Computed values

Formula, Symmetry, System, Method, Result
CaYPt2, "Amm2, orthorhombic", -, PET-OMAD-S (machine-learned potential), formation energy -1.01 eV atom⁻¹
InBSb2, "P3m1, trigonal", "(11-20) surface plane, thickness t = 4.0 Å", BEEF-vdW, ionization potential 5.12 eV